## Zr-Ir-Pt-Zn compound ZrIrPtZn in I-4m2, #119
r2SCAN meta-GGA results
Ir–Zn nearest-neighbor distance: 2.78 Å
Zr–Ir nearest-neighbor distance: 2.78 Å
Zr–Pt nearest-neighbor distance: 2.78 Å

## ScTiW2C3 in Cm
r2SCAN meta-GGA results
total DOS at the Fermi energy calculated with SOC: 0.38 per eV per atom
atomisation energy per atom including spin-orbit effects: 7.18 eV atom⁻¹

## Ni7GeAs2 in I4/mmm, #139
r2SCAN meta-GGA results
V/N: 12.3 Å³/atom

## neptunium plutonium oxide (NpPu4O10) in I4/m, #87
r2SCAN meta-GGA results
neptunium site moment: 2.63 μB
plutonium site moment: 3.67 μB

## Na3Co(CO3)(PO4) in P21
r²SCAN+U results
2p-projected electron count per O site in the occupied bands: 5.0
mean energy of the filled oxygen 2p states measured from the valence band edge: -3.40 eV

## Sc4SnC2As in P-6m2, #187
r2SCAN meta-GGA results
CIE L*: 79
a*: -7
CIELAB b*: 12
colour coordinate C* (CIELAB): 14

## Rb5I4Br in I4/mmm
r²SCAN+rVV10 results
effective mass of electrons: 0.37 m₀

## RhZnIn2 in P63/mmc
r2SCAN meta-GGA results
average interband ε₂ between 800 and 2500 nm: 18

## Cs2NiBr5 in I4mm
r²SCAN+U+rVV10 results
in-plane electron effective mass m*ab: 1.7 m₀
electron effective mass along c: 30 m₀

## sodium europium titanium oxide (Na2Eu2Ti3O10) in I4/mmm, #139
r2SCAN meta-GGA results
volume-normalised absorption cross-section of a small spherical particle in water over 400–700 nm: 1.4 μm²/μm³
volume-normalised absorption cross-section of a small spherical particle in water over 700–1350 nm: 4.3 μm²/μm³

## C12H12CdN12 in P-1, #2
r²SCAN+rVV10 results
band gap pressure coefficient: -116 meV/GPa
theoretical slope of Eg versus the natural logarithm of volume: 1.24 eV
theoretical volume deformation potential of the minimum direct band gap: 0.95 eV
modulus of hydrostatic compression: 10.6 GPa

## BaHTe in R3m
r²SCAN+rVV10 shifted to the HSE06 gap results
ordinary refractive index at 589 nm: 2.52
refractive index nc at 589 nm: 2.61

## Ca-Ir-Zn-Al compound CaIrZnAl in C2/m, #12
r2SCAN meta-GGA results
spectral width of the hyperbolic regime: 0.00 eV
average interband ε₂ between 800 and 2500 nm: 35

## Tl3HfSb3Se8 in R-3m, #166
r²SCAN+rVV10 results
V/N: 29.2 Å³/atom

## Mg-Cr-Ir compound MgCr2Ir3 in P4/mmm, #123
r2SCAN meta-GGA results
average interband ε₂ between 800 and 2500 nm: 61

## calcium yttrium gold silicide (CaYAuSi3) in Fmmm, #69
r2SCAN meta-GGA results
mean net atomic charge of Ca from Bader analysis: 1.39 e
mean net atomic charge of Y from Bader analysis: 1.75 e
mean net atomic charge of Au from Bader analysis: -1.77 e
mean net atomic charge of Si from Bader analysis: -0.45 e

## Sr-Au compound SrAu2 in Imma, #74
r2SCAN meta-GGA results
nearest-neighbour Au–Au distance: 2.77 Å
Sr–Au nearest-neighbor distance: 3.30 Å

## half-Heusler TbNiSb
r2SCAN meta-GGA results
bulk modulus B: 99 GPa

## EuCd(OH)2Cl2 in P3m1, #156
r2SCAN meta-GGA results
ε1 at 633 nm: 3.8
dielectric loss factor ε″ at 633 nm wavelength: 0.48

## BaZrWO6 in P-31c
r2SCAN meta-GGA results
size of the Zr NMR quadrupolar coupling CQ: 9.02 MHz
highest nuclear quadrupole resonance frequency of zirconium: 2.71 MHz
W-site Vzz: -6.28 ×10²¹ V/m²
electric field gradient asymmetry η at the tungsten nucleus: 0.00
O-site Vzz: -1.88 ×10²¹ V/m²
electric field gradient asymmetry η at the oxygen nucleus: 0.56

## yttrium chromium telluride (Y6CrTe2) in P-62m, #189
r²SCAN+rVV10 results
density of states at the Fermi energy: 0.62 per eV per atom

## (NH4)2NbCl6 in Fm-3m, #225
r²SCAN+rVV10 shifted to the HSE06 gap results
static refractive index n(0): 2.02
ion-clamped dielectric constant: 4.07
n at 589 nm: 1.40
direct absorption edge (α = 1 μm⁻¹): 1.66 eV
theoretical absorption onset energy minus bandgap: 0.22 eV
direct absorption edge (α = 10 μm⁻¹): 1.66 eV

## BaIn in Cmcm
r2SCAN meta-GGA results
E_form: -0.58 eV atom⁻¹

## NaCl-type ThSb
r²SCAN+rVV10 results
ħω_p: 4.93 eV
√⟨v_F²⟩: 6.23 ×10⁵ m/s
ρ·λ: 13.6 ×10⁻¹⁶ Ω m²

## BaAcPSe in R3m, #160
r²SCAN+rVV10 shifted to the HSE06 gap results
static refractive index n(0): 2.64
ion-clamped dielectric constant: 6.97
n at 589 nm: 3.01
birefringence in the long-wavelength limit: 0.061
birefringence at a wavelength of 589 nm: 0.013
direct absorption edge (α = 1 μm⁻¹): 1.66 eV

## cadmium indium chloride (CdIn6Cl8) in R-3, #148
r²SCAN+rVV10 results
Cd–Cl nearest-neighbor distance: 2.61 Å
In–Cl nearest-neighbor distance: 2.82 Å

## yttrium nitride (Y3N2) in R-3m, #166
r²SCAN+rVV10 results
G-modulus: 49.3 GPa
Young's modulus of elasticity: 127 GPa
Poisson's ratio σ: 0.29
crystal density: 5.34 g/cc
modulus of hydrostatic compression: 101 GPa
universal anisotropy: 3.1

## Ag2CrCl6 in P-1
r²SCAN+U+rVV10 results
Ag-site Vzz: -4.11 ×10²¹ V/m²
electric field gradient asymmetry η at the silver nucleus: 0.47
Cr-site Vzz: 1.79 ×10²¹ V/m²
electric field gradient asymmetry η at the chromium nucleus: 0.06
size of the Cr NMR quadrupolar coupling CQ: 6.50 MHz
highest nuclear quadrupole resonance frequency of chromium: 3.25 MHz

## Sc-Mg-Zn compound ScMgZn2 in P6_3/mmc, #194
r2SCAN meta-GGA results
unscreened free-carrier plasma energy ħω_p: 3.59 eV
minimum unscreened ħω_p over polarizations: 3.23 eV
lowest volume plasmon energy Ep: 12.61 eV
Q_LSP (−ε′/ε″) at 633 nm: 0.05
solar energy absorption of an opaque layer: 45 %
daylight transmission at 10 nm thickness: 26 %

## Ni-Rh-Cu-Ga compound NiRh4CuGa2 in P4/mmm, #123
r2SCAN meta-GGA results
spectral width of the hyperbolic regime: 0.00 eV
average interband ε₂ between 800 and 2500 nm: 36

## Sc-Zn-In compound Sc8Zn2In in C2/m, #12
r2SCAN meta-GGA results
E_form: -0.25 eV atom⁻¹

## Ni-Cu-Zn compound Ni2Cu5Zn2 in Cm, #8
r2SCAN meta-GGA results
spectral width of the hyperbolic regime: 0.00 eV
average interband ε₂ between 800 and 2500 nm: 28